DFT results

compound  symmetry  system  functional  remark  energy relative to the P63mc (form 1) phase [meV atom⁻¹]
4H-zinc sulphide  P6_3mc, #186  started as P63mc (form 2)  rev-vdW-DF2  doubtful: it includes the strain energy of another functional's geometry  1.15
6H-silicon carbide  -  started as P63mc (form 2)  GGA-PBEsol  -  -0.28